Calculated properties

Formula, Case, Method, Remark, Change in adsorption energy from the clean surface (positive if weaker) [eV]
SiH₃(ads) on Si-precovered Ir(111) with an Si areal density of 7.8 × 10^14 cm⁻², lateral cell area: 1.03 nm², RPBE//rev-vdW-DF2, the same calculation in rev-vdW-DF2 missed its lab check on clean surfaces; an adsorbed state may be short-lived, 0.19